Simulation summary

| Crystal | Space group | System | measured | Theory | Remark | Result |
|---|---|---|---|---|---|---|
| InGa2P2As | Imm2 | - | - | revTPSS | - | average electron effective mass 0.07 m_e |
| HgCdSeTe(11-20) slab | R3m | film thickness 6.8 Å | - | DFT-HSE06 | - | calculated band-gap energy 1.8 eV |
| HfZr2TaS8 | - | Lu(Zr) defect (site 1 of 2) in a sheet, substituted fraction x = 1/4 | - | DFT-PBEsol | - | density of states N(E) averaged over approximately E_F ± 0.4 eV 0.193 states/eV per atom |
| InS | - | sheet | - | DFT (LDA) | - | ionization potential 5.8 eV |
| baddeleyite (zirconia) | - | (0 1 0) surface plane, film thickness 7.9 Å | - | DFT (LDA) | - | ionization potential 4.1 eV |
| TiAsCl | P3m1 | - | - | PBE+D3(BJ) | - | ΔE_f -0.9 eV/atom |
| Cu6In3Al2GaO12 | P-31m | - | - | DFT-PBE | - | ΔE_f -1.4 eV/atom |
| ordered Sn0.5Ge0.5O | P4/nmm | neutral Li(i) defect, pure-element reservoirs, 32-atom supercell | - | SevenNet-0 (machine-learned potential) | doubtful: it includes the strain energy of another functional's geometry | formation energy -0.4 eV |
| L10 NiCu | - | - | - | DFT-PBEsol | - | average Fermi velocity 2.857 10⁵ m/s |
| silica(0 1 0) slab | Pna2_1 | film thickness 7.1 Å | SiO2 (amorphous): mean surface energy = 0.27 J/m² (surface enthalpy) | DFT-PBE | - | surface energy 1.9 J m⁻² |
| alpha-thorium disilicide | - | neutral V(Th) defect, periodic cell with 30 atoms | - | DFT-PBEsol | - | density of states N(E) averaged over approximately E_F ± 0.4 eV 0.658 states/eV per atom |
| eta-AuSn4 | Ccce | - | AuSn4 (η, PtSn4 type, Aea2): formation enthalpy = -39.5 kJ/mol | SevenNet-0 (machine-learned potential) | - | ΔE_f -0.1 eV/atom |
| BiSbTe3 | P2_1/m | - | - | HSEsol | - | calculated band-gap energy 0.3 eV |
| cadmium germanium nitride | P3m1 | - | - | DFT-PBEsol | - | elastic modulus C33 318.5 GPa; elastic modulus C44 40.97 GPa |
| hexagonal rhodium monoboride(10-10) slab | - | film thickness 5.8 Å | - | DFT-PBEsol | - | calculated band-gap energy 0.0 eV |
| Sr2CN2Cl2(0 1 0) slab | C2/m | film thickness 6.3 Å | - | PET-OMat-S (machine-learned potential) | - | surface energy 0.4 J m⁻² |